Formula, Symmetry, System, Method, Remark, Result
Cs2ThCl6, Fm-3m, "(111) surface, 18.5 Å film", TASK, -, calculated direct band gap 5.987 eV
O3PdRa2, "Immm, No. 71", "neutral vacant oxygen site (next to 1 Pd), 30-atom cell, μ_i = μ_i(pure element)", HSE, doubtful: it includes the strain energy of another functional's geometry, defect formation enthalpy ΔH_f 3.44 eV
Ti6NbMoCo4, I4/mmm, -, r²SCAN, -, B_0 178 GPa
ordered Cd0.5Hg0.5S(100), "Pna2_1, No. 33", film 10.8 angstroms in thickness, DFT-LDA, -, EA 5.11 eV
MgCu2Se2, R-3m, "(11-20) surface, 7.8 Å film", optB86b-vdW, -, EA 4.35 eV
ordered In0.2Al0.8As0.6Sb0.4(010), "Cm, No. 8", film 6.3 angstroms in thickness, HSE12, -, VBM depth below vacuum 5.70 eV
ordered Ba0.5Ca0.5PtGa(11-20), "P-3m1, No. 164", film 6.6 angstroms in thickness, HSE, -, work function φ 3.03 eV
Sc3Au2Ga4, C2/m, "Zn substituting for Ga (next to 1 Au and 2 Ga), 1 in 16", HSE, -, D(E) averaged from about 0.4 eV below to about 0.4 eV above E_F 0.345 states/eV per atom